Simulation summary

Pd hopping along Si³⁺-Si³⁺-O at a Si(001)/SiO2 interface, model B (entry 1: Si-Si 2.26 Å, Si-O-Si 123°) by HSE06 → total-energy change for the migration step 1.64 eV, migration barrier E_m 1.68 eV
Br diffusion step in oxygen-deficient amorphous SiO2 (one O vacancy, pathway Si3+–Si3+–O, entry 3, r(Si–Si) = 2.32 Å, θ(Si–O–Si) = 119°) by HSE06 → defect formation energy relative to the atom in c-Si -1.95 eV
Co Σ11(113) grain boundary with C at interstitial site 1 by r2SCAN → energy of segregation per defect -0.68 eV, grain boundary excess energy -0.52 J/m^2, GB excess volume 0.282 Å, specific grain boundary resistance 0.699 fΩ m²
B hopping along Si⁰-Si²⁺-O at a Si(001)/SiO2 interface, model A (entry 12: Si-Si 2.33 Å, Si-O-Si 138°) with charge +1 by r2SCAN (CP2K, relaxed) → total-energy change for the migration step -0.420 eV
aluminum impurity occupying silicon site 3 in plane 4, surrounded by 4 Si, at an amorphous Ti0.50Si0.50 contact on silicon (wide sample 3) by r2SCAN → volume change on adding the dopant 1.64 Å³, residual ΔE after dopant removal 0.00086 eV, magnitude of the residual volume change after removing the dopant 0.092 Å³
oxygen on the (0001) face of ruthenium after a 3-langmuir dose of O2 at 350 K by the mean of r2SCAN and BEEF-vdW → differential E_ads(O) at final coverage -2.26 eV, integral adsorption energy per O atom -2.79 eV
oxygen on Ir(111) at +5% strain by the mean of r2SCAN and BEEF-vdW → oxygen adsorption energy (θ = 1/4 ML) -2.14 eV, differential O adsorption energy from 1/4 to 1/2 ML -1.46 eV, adsorption energy of oxygen on increasing the coverage from 1/2 to 1 ML -1.04 eV, energy of interchanging the first and second layers of the O-covered surface 0.00 eV/atom
O on Cu(111) under +3% strain by the mean of r2SCAN and BEEF-vdW → oxygen adsorption energy (θ = 1/4 ML) -1.69 eV, differential O adsorption energy from 1/4 to 1/2 ML -0.48 eV, adsorption energy of oxygen on increasing the coverage from 1/2 to 1 ML 1.13 eV, work function shift at 1/4 ML coverage 1 eV, surface-normal vibrational wavenumber of O at 1/4 ML 427 cm-1, energy of interchanging the first and second layers of the O-covered surface 0.00 eV/atom
O on the Co(0001)-supported Ni monolayer with an interlayer of Cu (slab strained by +2%) by the mean of r2SCAN and BEEF-vdW → oxygen adsorption energy (θ = 1/4 ML) -2.73 eV, differential O adsorption energy from 1/4 to 1/2 ML -1.69 eV, energy of interchanging the first and second layers of the O-covered surface 0.28 eV/atom
Σ13(510) grain boundary in Cu with C at interstitial site 1, O at the roomy substitutional site and a vacancy at the tight site by HSE06 (our DFT code, on a learned potential's structure, coarse mesh) → energy of segregation per defect -0.91 eV
combined attack of HF and CH3OH on F3Si–OSiF3 by CCSD(T) (Psi4, basis: jun-cc-pV(T+d)Z, threshold: 0.0002) → ΔE‡ -0.154 eV
Σ5(310) molybdenum grain boundary (3-fold cell) with carbon segregated to interstitial site 1 and sulfur to both the spacious and tight substitutional sites by r2SCAN → GB excess volume 1.11 Å, specific grain boundary resistance 1.253 fΩ m²
Ru(10-11) GB with O_i at site 1 by LDA (CP2K, on a learned potential's structure) → specific grain boundary resistance 0.803 fΩ m²
oxygen on a monolayer of Re on Rh on Re(0001) at -1% strain by the mean of r2SCAN and BEEF-vdW → oxygen adsorption energy (θ = 1/4 ML) -3.50 eV, differential O adsorption energy from 1/4 to 1/2 ML -3.29 eV, adsorption energy of oxygen on increasing the coverage from 1/2 to 1 ML -3.01 eV, work function shift at 1/4 ML coverage -0.13 eV, surface-normal vibrational wavenumber of O at 1/4 ML 531 cm-1, energy of interchanging the first and second layers of the O-covered surface 0.31 eV/atom
B for Si in the film (site 4, with 3 Ti, 1 Ge and 2 Si as neighbours) at a contact of amorphous Ti0.50(Si,Ge)0.50 on Si0.5Ge0.5, wide sample 9 by r2SCAN (VASP, relaxed) → ΔE_seg (bulk reference) -0.22 eV, electron barrier height shift 0.057 eV, volume change on adding the dopant -6.55 Å³
O2 on a clean Ag monolayer on Pt(111) by the mean of r2SCAN and BEEF-vdW → energy barrier for O2 dissociation 1.25 eV, dissociative adsorption energy of O2 0.09 eV, surface work function (WF) before interaction with the incident O2 4.79 eV
S for Si in plane 1 (site 2, with 2 Ti and 3 Si as neighbours) at a contact of amorphous Ti0.50Si0.50 on Si, sample 13 by HSE06+SOC → ΔE_seg (bulk reference) -1.61 eV, electron barrier height shift -0.186 eV
Sb substituting for Si in the amorphous Ti0.50(Si,Ge)0.50 contact film on Si0.5Ge0.5 (site 22 with 7 Ti, 1 Ge and 1 Si neighbors, wide sample 4) by HSE06+SOC → ΔE_seg (bulk reference) -0.93 eV, electron barrier height shift -0.015 eV
oxygen on Ni(111), after 100 L of O2 at 250 K by kinetic Monte Carlo on r2SCAN (VASP) → oxygen coverage 0.43 ML
Si diffusion via the O–Si⁴⁺–O path around site 33 in a-SiO2 model C (∠Si–O–Si = 126°, 155°) by HSE06 (VASP, on relaxed structures) → total-energy change for the migration step 0.190 eV
Ga substituting for Si in atomic plane 4 of the interface between amorphous Ti0.50(Si,Ge)0.50 and Si0.5Ge0.5 (site 1, coordinated by 1 Ge and 3 Si, sample 3) by r2SCAN → volume change on adding the dopant -2.65 Å³, residual ΔE after dopant removal 0.0014 eV, magnitude of the residual volume change after removing the dopant 0.28 Å³
O-doped Cu Σ7(123) grain boundary (dopant on the large-volume substitutional site, vacancy on the small-volume site) by r2SCAN (CP2K, on a learned potential's structure, mesh ang: 28, transmission mesh ang: 130) → specific grain boundary resistance 0.739 fΩ m²
Ru(20-21) GB with C_i at site 2 by r2SCAN (our DFT code, on a learned potential's structure) → specific grain boundary resistance 0.528 fΩ m²
substitutional As on Ge site 3 of plane 4, with 1 Ge and 3 Si nearest neighbors, in sample 2 of an amorphous Ti0.50(Si,Ge)0.50 contact to Si0.5Ge0.5 by r2SCAN (VASP, unrelaxed, k points: 4) → ΔE_seg (bulk reference) -0.39 eV, electron barrier height shift -0.369 eV
In_Si in the film at the a-Ti0.50Si0.50/Si interface (wide sample 4, site 22, coordination: 8 Ti, 2 Si) by PET-MAD (a learned potential, unrelaxed) → ΔE_seg (bulk reference) 0.27 eV
oxygen adsorbed on +1%-strained Ti(0001) with a subsurface Zr layer by the mean of r2SCAN and BEEF-vdW (remark: a layer is far from its own lattice) → oxygen adsorption energy (θ = 1/4 ML) -6.35 eV, work function shift at 1/4 ML coverage -0.11 eV, energy of interchanging the first and second layers of the O-covered surface 0.17 eV/atom
oxygen chemisorbed on a one-atom-thick iridium overlayer on the (111) face of palladium at +0.5 percent strain by r2SCAN (our DFT code, four layers) → oxygen adsorption energy (θ = 1/4 ML) -2.46 eV, work function shift at 1/4 ML coverage 0.10 eV
Σ27(115) iridium grain boundary (second variant) with hydrogen replacing the host atom at the small-volume site by PET-MAD (a learned potential) → energy of segregation per defect -0.38 eV, grain boundary excess energy 1.20 J/m^2, GB excess volume 0.472 Å
O–Si⁴⁺–CH2 migration path for phosphorus at the Si(111)–SiO2 boundary (CH2 in place of O, model A, site 36, θ(Si–O–Si) = 159° and 132°) by PET-MAD (a learned potential, repeats: 2x2x1) → total-energy change for the migration step -0.190 eV
Ir Σ3(111) with substitutional Si at one expanded GB site in a cell of 2 times the boundary area by LDA (CP2K, unrelaxed, basis: double-ζ polarised, mesh ang: 28, transmission mesh ang: 130) → specific grain boundary resistance 0.712 fΩ m²
S for Ge in the film (site 24, with 7 Ti as neighbours) at a contact of amorphous Ti0.50(Si,Ge)0.50 on Si0.5Ge0.5, wide sample 6 by r2SCAN → volume change on adding the dopant -1.69 Å³, residual ΔE after dopant removal 0.047 eV, magnitude of the residual volume change after removing the dopant 0.43 Å³
atomic oxygen on the Zr monolayer supported on Hf(0001) by r2SCAN (our DFT code, free layers: 2, k points: 12, layers: 4) → adsorption energy of oxygen on increasing the coverage from 1/2 to 1 ML -5.28 eV